When orthorhombic germanium monosulfide in Pnma, no. 62 is calculated with DFT-LDA, the electron effective mass is 0.19 mₑ.

When ScSnGeSbSeS4 in P3m1 is calculated with rVV10, the electron effective mass is 0.64 mₑ.

We ran r2SCAN meta-GGA on rhombohedral CdZn₂O₃ in R3, no. 146 and found that its electron effective mass is 0.13 mₑ.

When cubic K₂BiNbO₆ in Fm-3m, no. 225 is calculated with r2SCAN meta-GGA, the electron effective mass is 0.25 mₑ.

When tetragonal Ba₄H₃FCl₄ in I-42m, no. 121 is calculated with DFT (PBE), the electron effective mass is 0.60 mₑ.

When monoclinic BiSbTe₃ in P2/m, no. 10 is calculated with r²SCAN+D4 (remark: doubtful: the gap is so narrow that the bands may be inverted), the electron effective mass is 0.09 mₑ.

We ran r2SCAN meta-GGA on monoclinic In₃GaSc₂N₆ in Cm, no. 8 and found that its electron effective mass is 0.29 mₑ.

When triclinic ordered AlP₀.₅As₀.₅ in P1, no. 1 is calculated with DFT (PBE) (remark: doubtful), the electron effective mass is 0.32 mₑ.

We ran DFT-LDA on monoclinic Mo₃SeS₅ in Cm, no. 8 and found that its electron effective mass is 0.85 mₑ.

We ran rev-vdW-DF2 on a 2D slab of monoclinic ordered NiCl₁.₅Br₀.₅ in C2/m, no. 12 (number of layers: 1) and found that its electron effective mass is 1.77 mₑ.

When rhombohedral Cs₆OBrCl₃ in R-3c, no. 167 is calculated with r2SCAN meta-GGA, the electron effective mass is 0.41 mₑ.

When monoclinic YSc₄AlGaN₇ in Cm, no. 8 is calculated with DFT (PBEsol), the electron effective mass is 0.32 mₑ.

When a sheet of Cu2WS2Se2 in Cmm2 (1 layer) is calculated with PBE+D3(BJ), the electron effective mass is 1.17 mₑ.

We ran DFT (PBEsol) on monoclinic ordered Ge₁.₅Sn₁.₅N₄ in Pm, no. 6 and found that its electron effective mass is 0.16 mₑ.

When a sheet of CdH2O2 in P-3m1 (2 layers) is calculated with r²SCAN+rVV10, the electron effective mass is 0.35 mₑ.

We ran DFT (PBE) on Mg2HgZnTe4 in C2 and found that its electron effective mass is 0.11 mₑ.

We ran optB86b-vdW on hexagonal ordered In₀.₅Ga₀.₅Se in P6₃mc, no. 186 and found that its electron effective mass is 0.07 mₑ.

We ran r²SCAN+D3(BJ) on a 2D slab of monoclinic InTeI in P2₁/c, no. 14 (2-layer) and found that its electron effective mass is 1.15 mₑ.

We ran DFT (PBE) on orthorhombic ordered YSc₁.₅Al₁.₅N₄ in Pmm2, no. 25 and found that its electron effective mass is 0.34 mₑ.

When BaPbS2O6 in P21/m is calculated with optB88-vdW, the electron effective mass is 1.31 mₑ.

When Hg2As3I in C2/c is calculated with DFT (PBE), the electron effective mass is 0.14 mₑ.

We ran GLLB-SC on triclinic Zn₄ZrSnSiGeN₈ in P1, no. 1 and found that its electron effective mass is 0.28 mₑ.

We ran DFT (PBEsol) on orthorhombic MgZnSiO₄ in Imma, no. 74 and found that its electron effective mass is 0.34 mₑ.

When beta-tin nitride in P6₃/m, no. 176 is calculated with DFT (PBE), the electron effective mass is 0.10 mₑ.